Computed values

r2SCAN gives a pair made of Si-site Al and a Si-on-N antisite defect in β-Si3N4 (N site, CN = 3 (Si), d_avg = 1.74 Å, M = 1 μB (q = -1), 0 μB (q = -2)) (remark: one charge is never the lowest (negative U); the pair isn't bound at some charges; such values missed their lab check) a FWHM at 0 K of the luminescence from electron capture by a centre of charge -1 of 0.52 eV and a full width at half maximum of the emission band at 0 K for hole capture at charge -2 of 0.53 eV.
PBE0-D3(BJ)/SMD//B3LYP-D4 predicts that the cleavage of the Si–O bond in Si(OH)3-OH by aqueous HF2⁻ (2 additional explicit H₂O, etchant at 1 mol L⁻¹, associative reaction path) (remark: this method missed its lab check) has an activation free energy at 25 °C (largest rise from the reactants or any earlier minimum) of 48.2 kJ mol⁻¹ and a log10 of the per-bond transition state theory rate in s⁻¹ at 25 °C in 1 M etchant of 4.4.
r²SCAN on HSE06 geometries gives Zr-site Cr in baddeleyite (ZrO2) (0 charge state, S = 1, near-C1 symmetry) a sum of Cr atomic spin populations of 2.02 electrons, a sum of O atomic spin populations of -0.05 electrons and a sum of Zr atomic spin populations of 0.03 electrons.
PBEsol on HSE06 geometries gives N on O's site next to O on N's site in Si2N2O in Cmc21 (charge +1, spin 1/2, about C1 symmetry, nucleus: N with 2 Si at 1.66 to 1.70 Å, part of the defect and with the most spin) a ¹⁴N isotropic hyperfine coupling constant of 18.6 MHz, a nitrogen-14 anisotropic hyperfine parameter (A∥ − a)/2 of 30.0 MHz, a ¹⁴N NQCC of 4.06 MHz and a spin density integrated over the atom's Voronoi cell of 0.656 electrons.
r²SCAN+rVV10 gives the Ge adatom on single-layer 1T-PtS2 (remark: this method missed its lab check on barriers; the program warned about an electronic state) an adatom migration barrier for hopping in the most favourable direction of 0.112 eV.
r²SCAN+rVV10 gives one He atom in LaAlO3 (amorphous) (at one cell's bottleneck, in a ring of 2 Al, 2 La and 4 O atoms, centred 1.79 Å from the nearest atom of the undisturbed glass, closest contact He to O 2.08 Å, at the transition state) (remark: a learned potential made the glass) a highest harmonic frequency of the guest (host atoms fixed) of 720 cm-1 and a 2nd highest guest harmonic frequency in the frozen-host approximation of 340 cm-1.
HSE06 + one-dimensional multiphonon theory predicts that a Si self-interstitial in c-Si (net magnetization 0 μB (q = +2), 1 μB (q = +1)) (remark: one charge is never the lowest (negative U); from an extrapolated curve; near or past the s-wave limit, so it only shows fast capture; such values missed their lab check badly, and real capture can be far faster) has a direct multiphonon electron capture cross-section at 300 K, charge state +2 of 9.2e-14 cm², a direct multiphonon electron capture cross-section at 450 K, charge state +2 of 1.5e-13 cm², a nonradiative electron capture coefficient at 300 K, direct multiphonon emission, for a center initially in charge state +2 of 1.9e-06 cm³/s and an activation energy of the electron capture cross-section near 300 K, charge state +2 of 0.03 eV.
r²SCAN+rVV10//rev-vdW-DF2 predicts that SiCl2 bound to the Si-terminated (210) face of HfSi (unit cell with b < c < a) (remark: the same calculation in rev-vdW-DF2 missed its lab check) has an adsorption energy ΔE_ads (exothermic negative) of -2.86 eV and a formation energy (gas-phase references: HCl, SiH4, H2) of -2.77 eV.
r²SCAN+rVV10 predicts that a gain peak (mostly the O-H stretch of weakly hydrogen-bonded OH bonded to Si) in the infrared difference spectrum (after less before, reacting groups only, field normal to the surface, 20 cm-1 line width) of the step O-SiMe3* + SiH2Cl2 → O-SiH2Cl* + SiMe3Cl (earlier: SiMe3(NMe2) binds at O-H and loses NMe2 as HNMe2) on hydroxylated (101) face of α-cristobalite SiO2 with 4.9 OH nm⁻² present as single silanols (computational cell 1.6 nm² in area) (remark: not checked against measurements; the product may have lower forms) has a ΔI_IR gained per cell (equal-height single line) of 83 km/mol.
PBEsol (partly with r²SCAN force constants) + T-matrix predicts that C-site Mg in 3C-SiC in F-43m, No. 216 (q = +4, off-site relaxation to a geometry resembling Mg_i + neighboring vacancy) (remark: not checked against measurements; the defect's scattering is probably a little low; a charged defect's resonance can depend on the cell's size; from a small supercell, whose images affect the defect strongly) has a lowest phonon scattering resonance frequency (sharp or broad) from phase-shift analysis of 4.0 THz.
DD-PBE0 on HSE06 geometries predicts that a pair made of O-site F and Al-site Mg in alpha-Al2O3 in R-3c, No. 167 (charge +1, spin 1/2, about C1 symmetry, nucleus: Al with 6 O at 1.83 to 1.98 Å, 1.88 Å from the atom with the most spin) (remark: HSE06, which gave the structure, may spread the hole too far) has a ²⁷Al quadrupolar coupling constant of -2.35 MHz and a spin density integrated over the atom's Voronoi cell of -0.009 electrons.
rev-vdW-DF2//r²SCAN+rVV10 predicts that the clean RuAl(110) surface after uptake of 4.0 O atoms/nm² (periodic surface cell, 1.00 nm² in area) (remark: a rebuilt layer, which a real surface needn't reach; r2SCAN+rVV10 missed its lab check on level shifts; r2SCAN+rVV10's magnetism here may be an artefact) has a work function (WF) of 4.82 eV and a work-function difference, modified minus unmodified surface of -0.11 eV.
ωB97M-V/C-PCM//B3LYP-D4 gives Si–N bond cleavage in the silicon nitride cluster model Si(NH2)F2-NHSiH3 by two HF molecules in aqueous solution (microsolvated by 3 additional H2O, c(preassociated etchant) = 1 mol/L, associative path) (remark: this method missed its lab check; in ωB97M-V/SMD it lies below a neighboring minimum, so is no barrier from that side) a Gibbs free energy change at 25 °C from the separated reactants to the third transition state (2 H transfers) of -39.8 kJ mol⁻¹.
r²SCAN+rVV10 predicts that I-adsorbed Ir(100) (θ = 13.6 I/nm², initially adsorbate-free surface) (periodic surface cell, 1.18 nm² in area) (remark: a rebuilt layer, which a real surface needn't reach) has an initial mean Bader charge of surface Ir later bonded to 2 added I of -0.06 e, a ⟨q_Bader⟩ after modification, surface Ir coordinated by 2 added I of -0.04 e, an avg. Ir-Ir back bond length, surface before modification, intact bonds, surface Ir with 2 added I of 2.670 Å and a mean interatomic distance along intact Ir–Ir back bonds in the modified surface, for surface Ir binding 2 added I of 2.686 Å.
PBEsol (partly with r²SCAN force constants) + T-matrix and Boltzmann transport predicts that Al-site Co in cubic AlSb (charge state -1, 3 unpaired electrons, free-carrier scattering neglected, defect concentration 1 × 10²⁰ cm⁻³) (remark: the same calculation in r2SCAN missed its lab check on dopants that give free carriers; the defect's scattering is probably a little low; leaves out scattering by the defect's spin or reorientation) has a loss of lattice thermal conductivity (LTC) at 300 K of 19 % and an added lattice thermal resistivity Δ(1/κ_L) at 300 K of 5.8 m K/kW.
HSE06 on r²SCAN geometries gives an ordered alloy with B substituting for 1 of 8 Al atoms in AlN in P63mc, No. 186 (wurtzite, charge-neutral Al7BN8 supercell, space group P3m1, uniaxial tension along [0001], other stress components relaxed) (remark: not checked against measurements; the structure may change to another form before the highest stress; earlier instabilities weren't tested) a theoretical tensile strength (estimated at the strain of the r2SCAN stress peak) of 33.7 GPa.